First-principles data

Hf2TiMnAl3 (P6mm) by LDA (remark: doubtful) → enthalpy of mixing ΔH$_{mix}$ from the P6/mmm end members Hf$_2$Ti$_2$Al$_3$ and Hf$_2$Mn$_2$Al$_3$ -39.94 meV per atom